DFT results

[VASP (PBEsol)] SnS:Li ([Li] = 10^17.5 cm⁻³, growth temperature 400 °C, anion share 0.5): log10 p (cm^-3) = 18.06, acceptor energy level = 0.00139 eV, log10 of the compensating charge concentration in cm⁻³ = 12.57, log10 of the solid solubility limit in atoms/cm³ = 19.56, supersaturation Δμ = -0.359 eV
[VASP (PBEsol with hybrid band edges)] SiC (polytype 4H, dopant Al, dopant concentration 10^19/cm³, growth temp. 1525 °C, anion share 0.8): log10 p (cm^-3) = 16.62, acceptor energy level = 0.354 eV, log10 of the compensating charge concentration in cm⁻³ = 15.82, supersaturation Δμ = -0.162 eV